Calculated properties

Crystal & Functional & Remark & Static relative permittivity ε$_r$ \\
\hline
a-Ga–In–Zn–Sn–O (17.8 at.% Ga, 11.3 at.% In, 6.9 at.% Zn, 4.5 at.% Sn and 59.5 at.% O) & DFT-r2SCAN & a learned potential made the glass & 13.661 \\
a-Hf–La–O–N (26.2 at.% Hf, 12.9 at.% La, 39 at.% O and 21.9 at.% N) & DFT-r2SCAN & a learned potential made the glass & 24.488 \\
a-Hf–Si–La–O (22.6 at.% Hf, 8.4 at.% Si, 2.7 at.% La and 66.2 at.% O) & DFT-r2SCAN & a learned potential made the glass & 15.253 \\
a-In–Ga–O (30.8 at.% In, 9.2 at.% Ga and 60 at.% O) & DFT-r2SCAN & a learned potential made the glass & 16.141 \\
a-Ti–Ta–O (22.6 at.% Ti, 9.2 at.% Ta and 68.2 at.% O) & DFT-r2SCAN & a learned potential made the glass & 27.322 \\
a-Sn–Al–In–O (23.3 at.% Sn, 9.9 at.% Al, 2.1 at.% In and 64.7 at.% O) & DFT-r2SCAN & a learned potential made the glass & 12.593 \\
a-SnSiTe (atomic ratio Sn:Si:Te = 7:34:59) & DFT-r2SCAN & a learned potential made the glass & 15.429 \\
a-Zr–Hf–O–N (25 at.% Zr, 12.3 at.% Hf, 38.9 at.% O and 23.8 at.% N) & DFT-r2SCAN & a learned potential made the glass & 25.626 \\
amorphous Sn69Ga31 oxide & DFT-r2SCAN & a learned potential made the glass & 14.389 \\
a-Si–Ge–O (25.7 at.% Si, 7.7 at.% Ge and 66.7 at.% O) & DFT-r2SCAN & a learned potential made the glass & 4.176 \\
a-GeS (atomic ratio Ge:S = 41:59) & DFT-r2SCAN & a learned potential made the glass & 11.302 \\
a-Si–Mg–B–O–N (29.7 at.% Si, 11.4 at.% Mg, 2.6 at.% B, 19.7 at.% O and 36.6 at.% N) & DFT-r2SCAN & a learned potential made the glass & 8.136 \\
a-Zn–Ga–In–O (28.8 at.% Zn, 11.9 at.% Ga, 5 at.% In and 54.2 at.% O) & DFT-r2SCAN & a learned potential made the glass & 13.420 \\
a-Ti–Hf–Y–O (22.6 at.% Ti, 6.5 at.% Hf, 5.1 at.% Y and 65.8 at.% O) & DFT-r2SCAN & a learned potential made the glass & 28.671 \\
a-Al–Nb–O (31.6 at.% Al, 6 at.% Nb and 62.4 at.% O) & DFT-r2SCAN & a learned potential made the glass & 11.407 \\
a-Zn–Ga–Sn–In–O (26.4 at.% Zn, 6.6 at.% Ga, 6.2 at.% Sn, 4.8 at.% In and 55.9 at.% O) & DFT-r2SCAN & a learned potential made the glass & 13.619 \\
a-Hf–Si–La–O (25.3 at.% Hf, 5.7 at.% Si, 2.7 at.% La and 66.2 at.% O) & DFT-r2SCAN & a learned potential made the glass & 16.041 \\
a-Si–Al–Zr–Ca–O–N (22.2 at.% Si, 12.7 at.% Al, 3.3 at.% Zr, 2.9 at.% Ca, 30.6 at.% O and 28.3 at.% N) & DFT-r2SCAN & a learned potential made the glass & 9.167 \\
a-SiS (atomic ratio Si:S = 24:76) & DFT-r2SCAN & a learned potential made the glass & 4.566 \\
a-Al–La–O (21.2 at.% Al, 18.8 at.% La and 60 at.% O) & DFT-r2SCAN & a learned potential made the glass & 15.119 \\
a-Hf–Sc–O (21.7 at.% Hf, 13.9 at.% Sc and 64.3 at.% O) & DFT-r2SCAN & a learned potential made the glass & 20.127 \\
a-Hf–Ti–O (30 at.% Hf, 3.3 at.% Ti and 66.7 at.% O) & DFT-r2SCAN & a learned potential made the glass & 20.447 \\
a-SiAsTe (atomic ratio Si:As:Te = 29:39:32) & DFT-r2SCAN & a learned potential made the glass & 12.849 \\
amorphous Ta54Hf38Al8 oxide & DFT-r2SCAN & a learned potential made the glass & 17.499 \\
a-Si–Ca–La–Al–O–N (21 at.% Si, 9.7 at.% Ca, 8.4 at.% La, 2.9 at.% Al, 36.5 at.% O and 21.5 at.% N) & DFT-r2SCAN & a learned potential made the glass & 12.482 \\
a-Sn–Ga–In–O (16.5 at.% Sn, 13.9 at.% Ga, 6.2 at.% In and 63.3 at.% O) & DFT-r2SCAN & a learned potential made the glass & 13.099 \\
amorphous Al50B50 oxynitride with 23% N & DFT-r2SCAN & a learned potential made the glass & 6.446 \\
a-Si–Ba–Y–O–N (23.5 at.% Si, 16.6 at.% Ba, 3.5 at.% Y, 31.6 at.% O and 24.8 at.% N) & DFT-r2SCAN & a learned potential made the glass & 12.390 \\
a-AsSe (atomic ratio As:Se = 16:84) & DFT-r2SCAN & a learned potential made the glass & 9.757 \\
a-Ta–Pb–O (20.2 at.% Ta, 14.6 at.% Pb and 65.2 at.% O) & DFT-r2SCAN & a learned potential made the glass & 23.349 \\
a-La–Ti–Al–O (21.4 at.% La, 12.4 at.% Ti, 3.8 at.% Al and 62.5 at.% O) & DFT-r2SCAN & a learned potential made the glass & 21.187 \\
amorphous Ti59Ba24Ta17 oxide & DFT-r2SCAN & a learned potential made the glass & 22.643 \\